First-principles data

Crystal; Symmetry; System; Theory; Remark; Result
reaction of OH⁻ with GeH(GeH3)F-H (a germanium cluster model) in water that breaks the Ge–H bond; -; 3 additional explicit water molecules, 1 M etchant, associative mechanism; r²SCAN-D4/SMD//B3LYP-D4; "this method missed its lab check; the change with temperature is unreliable; rough, as its top isn't a saddle; ωB97M-V's barriers for Ge and SiGe are far above those from measured etch rates"; log10 of the Eyring rate constant per bond (s⁻¹) at 80 °C and 1 M etchant -1.7
one Cd atom on free-standing pristine monolayer 1H-WS2; -; -; HSE06+rVV10 on r²SCAN+rVV10 geometries; the same calculation in r2SCAN+rVV10 missed its lab check; "adsorption energy at the most stable site, relative to the isolated atom (positive = bound) 0.22 eV; penetration transition-state energy vs. free atom 8.19 eV"
wurtzite GaN; P63mc; interstitial Au; HSE06; "a lower state may be missing; this method missed its lab check"; "most positive stable charge 1 e; lowest stable charge state 0.00 e"
Co at the coincidence interface of Cu(111) with two sheets of graphene; -; one solute atom per 0.66 nm², matched at 12:13 surface cells, rotated by 16.1°, graphene strained by -1.5% and -1.5%; r²SCAN+rVV10; "the same calculation in r2SCAN missed its lab check; an idealized interface, with no sites tried inside the graphene"; "Rice-Wang change in work of separation per solute atom, solute on the Cu fracture surface (negative if embrittling) 0.00 eV; change in work of separation per unit area (solute on the Cu fracture surface) 0.00 J m⁻²"